formula	case	functional	remark	result
product complex for the gas-phase ligand-exchange reaction MoCl4 + GeH4 → MoHCl3 + GeH3Cl	S = 1	ωB97X-D3(BJ)	-	r_Mo–Cl (bond cleaved in the reaction) 2.65 Å; MBO of the Mo–Cl bond that breaks in the reaction 0.38; r_Ge–H (bond cleaved in the reaction) 3.52 Å; MBO of the Ge–H bond that breaks in the reaction 0.00; molybdenum–hydrogen distance for the bond that the reaction forms 1.66 Å; Mo-H MBO (bond formed on reaction) 0.97
transition state of the gas-phase insertion MoCp2Cl2 + SiH2 → Mo(SiH2Cl)Cp2Cl	singlet PES	ωB97X-D3(BJ)	spin-contaminated	interatomic distance R(Mo-Cl) of the cleaving bond 2.83 Å; MBO(Mo–Cl) for the breaking bond 0.41; d(Mo–Si) of the forming bond 3.26 Å; Mayer's bond order for the nascent molybdenum-silicon bond 0.38; d(Si–Cl) of the forming bond 2.21 Å; Mayer's bond order for the nascent silicon-chlorine bond 0.79
CpMo(CO)2(allyl)(g) + BCl3(g) → CpMoCl(CO)2(g) + BCl2CH2CHCH2(g)	-	ωB97X-D3(BJ)	-	length of the newly formed Mo–Cl bond in the first product 2.31 Å; Mayer bond order of the new Mo-Cl bond in the first product 0.99; Mo Hirshfeld charge (first product) 0.41 e; r(B–C) for the bond formed in the second product 1.57 Å; Mayer bond order between the newly bonded B and C atoms in the second product 1.14; partial atomic charge of boron in the second product (Hirshfeld method) 0.18 e